crystal	case	theory	remark	result
clean GaAs(110)	surface As atom (bonded to 3 Ga, and to Al of the adsorbate; 0.2 Å below the adsorbate-free surface's top heavy atom) beside intact adsorbed AlMe2(OiPr), θ = 0.74 nm⁻²	r2SCAN ΔSCF on r2SCAN+rVV10 geometries	its lab check passed, but had no case like this	As 3d5/2 BE shift from the substrate signal 0.12 eV; As 3d5/2 CLS in the initial-state approximation, relative to the substrate peak -0.04 eV; ΔBE_final(As 3d5/2) vs. substrate peak 0.16 eV
clean InAs(110)	surface As atom (bonded to 3 In, and to Si of the adsorbate; 0.3 Å below the adsorbate-free surface's top heavy atom) beside the adsorbed product of the step SiMe3(NMe2) → SiMe3* + NMe2*, θ = 0.64 nm⁻²	PBEsol ΔSCF on r2SCAN+rVV10 geometries	its lab check passed, but had no case like this; the product may have lower forms	As 3d5/2 BE shift from the substrate signal 0.17 eV
clean In₀.₅Ga₀.₅As(110)	surface As atom (bonded to 2 Ga and In, and to Si of the adsorbate; 0.5 Å below the adsorbate-free surface's top heavy atom) beside reacted SiCl4 (split into Cl3Si (on As) and Cl (on Ga)), θ = 0.69 nm⁻²	r2SCAN ΔSCF on r2SCAN+rVV10 geometries	its lab check passed, but had no case like this; the alloy is an ordered stand-in; other products may be lower	As 3d5/2 BE shift from the substrate signal 0.65 eV; As 3d5/2 CLS in the initial-state approximation, relative to the substrate peak 0.39 eV; ΔBE_final(As 3d5/2) vs. substrate peak 0.26 eV